DFT results

formula  method  remark  nearest-neighbour distance to Mo at the preferred adsorption site [angstrom]  h_ad at the global-minimum site (zero at the clean surface's outermost atom) [angstrom]  QTAIM (Bader) charge at the minimum-energy site [e]  absolute Hirshfeld spin moment of the adatom at its most stable site [μ_B]
a single V adatom on Mo(110)  r2SCAN+rVV10  functionals disagree on its spin  2.47  1.90  0.39  2.34